Computed values

Crystal  Space group  System  Functional  Remark  Result
magnesium oxide MgO  -  complex of a F-on-O substitution and a Li-on-Mg substitution, energetically preferred configuration in each charge state  DD-r2SCAN  not checked against measurements  V$_{rel}$ (q = 0) 0.0 Å3; lowest (most negative or least positive) strain derivative of the formation energy among defect orientations, (001) biaxial tension, q = 0 -8 meV/%; biaxial strain coefficient of the defect formation energy ((001) plane, tensile positive), highest value over all orientations, charge state 0 4 meV/%; strain derivative of the defect formation energy for uniaxial stress along [110] (tensile strain positive), charge state 0, minimum over defect orientations -4 meV/%; strain derivative of the defect formation energy for uniaxial stress along [110] (tensile strain positive), charge state 0, maximum over defect orientations 2 meV/%
polar orthorhombic HfO$_2$  Pca2$_1$  complex of a N-on-O substitution and an Y-on-Hf substitution, energetically preferred configuration in each charge state  r²SCAN  not checked against measurements  V$_{rel}$ (q = 0) 10.7 Å3; rate of change of formation energy with (001) in-plane biaxial tensile strain at charge 0 -157 meV/%; strain derivative of the defect formation energy under uniaxial tension along [100], charge state 0 32 meV/%
cubic Y$_2$O$_3$  -  interstitial Pd atom, at the energy minimum of the migration path  HSE  a rival form or path lies close; not checked against measurements  V$_{rel}$ (q = 0) 17.1 Å3
diamond cubic Si  Fd-3m  Au on Si's site next to a vacancy of Si, in its lowest form at each charge  HSE  -  relaxation volume in charge state -1 with the Fermi level at the valence band maximum -32.9 Å3; Ω$_{rel}$ for q = -1 with E$_F$ at the conduction-band minimum -30.1 Å3; gradient of formation energy against tensile biaxial strain, (001) plane, charge -1, p-type limit (E$_F$ at VBM) 253 meV/%; rate of change of the formation energy with uniaxial-stress tensile strain along [110], q = -1, Fermi energy at the valence band edge, lowest value over orientations 54 meV/%; maximum strain derivative of the defect formation energy over orientations, uniaxial tension along [110], charge state -1, Fermi level at the VBM 182 meV/%